DyTl3 (Pm-3m): theory against experiment

### Formation energy
| source | value | notes |
|---|---|---|
| r2SCAN | -0.299 eV/atom | calculated |
| expt. | -32.6 kcal/mol, or -0.3534 eV/atom | formation enthalpy, AuCu3 type, 298 K, DTA |

### Lattice constant a
| source | value | notes |
|---|---|---|
| PBEsol | 4.692 Å | calculated |
| expt. | 4.672 Å | AuCu3 type, X-ray diffraction |